compound  theory  valence-band edge of the film above that of the substrate [eV]  conduction-band edge of the film above that of the substrate [eV]
Fm3̄m NaI(100)/R3̄m Ba₂NF(101̄4) heterojunction  r2SCAN+rVV10 with HSE06 band edges  -2.72  -0.0937
Cmcm Ta₃N₅(110)/Pna2₁ CdP₂(100) heterojunction  r2SCAN+rVV10 with HSE06 band edges  -0.981  -0.863